DFT results

formula; symmetry; system; theory; result
(010)-oriented Cd1 K1 Sn1 Te4 Tl1 surface; I222; film 16.8 angstroms in thickness; r²SCAN+SOC; surface energy 0.2 J/m^2
HfTiSnSe2S4; Cm; -; rev-vdW-DF2; theoretical band gap Eg 0.2 eV
Co2 Ga1 Ir1; F-43m; Mn_Co (next to 4 Co and 4 Ir), Mn doping level: 12.5%; PBEsol; "near-Fermi-level density of states (DOS, window half-width ≈ 0.4 eV) 0.945 states/eV per atom; DOS spin polarization near EF -45.82 %; net μ_spin per cell 14.63 μB; highest spin magnetic moment among all atomic sites 3.121 μB"
Nb3Se4; P63/m; Pd substituting for Nb, 1 in 12; PBEsol; ΔE_sub 1.8 eV
Ag1 Mg5 Rh1; P4/mmm; -; LDA (VWN); near-Fermi-level density of states (DOS, window half-width ≈ 0.4 eV) 0.409 states/eV per atom
Ag1 Cu4 Gd1; F-43m; Mn_Cu, 1 out of 16; optB88-vdW+U; "near-Fermi-level density of states (DOS, window half-width ≈ 0.4 eV) 0.472 states/eV per atom; DOS spin polarization near EF -8.22 %; net μ_spin per cell 32.38 μB; highest spin magnetic moment among all atomic sites 6.916 μB"
P4 S1 Y5; I4/m; -; PBEsol; "near-Fermi-level density of states (DOS, window half-width ≈ 0.2 eV) 0.175 states/eV per atom; modulus of rigidity (Hill average) 64.99 GPa; aggregate Young's modulus Y (VRH) 158.6 GPa; C11 210.4 GPa; C12 46.39 GPa; C13 26.43 GPa"
Cu1 Ga2 Li1 Se4; I-42m; Te_Se, Te doping level: 12.5%; HSE06; "a 5.607 Å; c lattice constant 11.81 Å; mean distance between the dopant and its 4 nearest neighbours 2.607 Å"